DFT results

DFT (PBEsol) run on LiPt2 (#227) finished: formation enthalpy = -0.37 eV atom⁻¹
DFT-LDA run on Y3IrCuNiAl3 (P-62m) (remark: doubtful: it includes the strain energy of another functional's geometry) finished: formation enthalpy = -0.65 eV atom⁻¹
DFT (PBEsol) run on Fr2As3 (#69) finished: formation enthalpy = -0.37 eV atom⁻¹
DFT (PBEsol) run on Co5Fe2 (#12) finished: formation enthalpy = 0.03 eV atom⁻¹
DFT (r2SCAN) run on Sn8Pb (#139) finished: formation enthalpy = 0.21 eV atom⁻¹
DFT (PBEsol) run on Ag6HgGa (#123) finished: formation enthalpy = -0.02 eV atom⁻¹
SevenNet-0 (machine-learned potential) run on Co5Ni3Pt2 (#38) finished: formation enthalpy = -0.03 eV atom⁻¹
SevenNet-0 (machine-learned potential) run on Zr2Ti4FeAs2 (Amm2) finished: formation enthalpy = -0.62 eV atom⁻¹
DFT (PBEsol) run on ordered Mg0.5Cd0.5Te (#8), Cm order with 54% unlike pairs finished: formation enthalpy = -0.60 eV atom⁻¹
DFT (PBEsol) run on LiTi3O6 (Cm) finished: formation enthalpy = -3.00 eV atom⁻¹
r2SCAN+rVV10 run on Pb2AlTaO6 (R-3) finished: formation enthalpy = -2.49 eV atom⁻¹
r2SCAN+D3(BJ) run on Nb2WMoO8 (Cmmm) finished: formation enthalpy = -2.40 eV atom⁻¹